{"compound": "gaseous SnH2F", "system": "name: fluorodihydridotin", "method": "ωB97M-V//ωB97X-D3(BJ)", "Sn 5p character of the orbital vacated on vertical ionization [%]": 56, "Sn 5s character of the orbital vacated on vertical ionization [%]": 17, "H 1s character of the orbital vacated on vertical ionization [%]": 16, "F 2p character of the orbital vacated on vertical ionization [%]": 7, "weight of the vertical-ionisation hole orbital outside the span of the occupied free-atom shells [%]": 5, "rms radius of the orbital vacated by ionization without geometry relaxation [Å]": 1.7}
{"compound": "gaseous SnH2(iPr)", "system": "name: dihydrido(isopropyl)tin", "method": "ωB97M-V//ωB97X-D3(BJ)", "Sn 5p character of the orbital vacated on vertical ionization [%]": 69, "Sn 5s character of the orbital vacated on vertical ionization [%]": 10, "C 2p character of the orbital vacated on vertical ionization [%]": 9, "H 1s character of the orbital vacated on vertical ionization [%]": 9, "rms radius of the orbital vacated by ionization without geometry relaxation [Å]": 1.9}
{"compound": "gaseous SnMeCl", "system": "name: chloro(methyl)tin", "method": "ωB97M-V//ωB97X-D3(BJ)", "Sn 5p character of the orbital vacated on vertical ionization [%]": 32, "C 2p character of the orbital vacated on vertical ionization [%]": 26, "Sn 5s character of the orbital vacated on vertical ionization [%]": 21, "Cl 3p character of the orbital vacated on vertical ionization [%]": 13, "rms radius of the orbital vacated by ionization without geometry relaxation [Å]": 2.0}